[r2SCAN+rVV10] K₆CoS₄ (No. 186): electric field gradient V_zz at Co = -0.63 ×10²¹ V/m², asymmetry parameter of the electric field gradient at Co = 0.00, magnitude of the Co quadrupole coupling constant = 6.35 MHz, highest NQR transition frequency for Co = 1.36 MHz